In<sub>2</sub>BP<sub>3</sub> in I-4m2, -0.5% (001) biaxial strain
functional: GGA-PBEsol
V/N: 19.9 Å³/atom

LaRuSi<sub>3</sub> in I4mm
functional: WC
V/N: 17.9 Å³/atom

NbNi in P4/nmm
functional: HSE03
V/N: 14.3 Å³/atom

Tl<sub>2</sub>HSeBr in P2<sub>1</sub>/m
functional: GGA-PBEsol
V/N: 26.3 Å³/atom

In3Se2 in C2/m
functional: HSE
V/N: 27.3 Å³/atom

ZrInSe in P4/nmm
functional: GGA-PBEsol
V/N: 21.1 Å³/atom

Sn<sub>7</sub>Si in P-43m
functional: GFN1-xTB (tight binding)
V/N: 32.5 Å³/atom

Rb2PoCl6 in Fm-3m
functional: MS-B86bl
V/N: 37.1 Å³/atom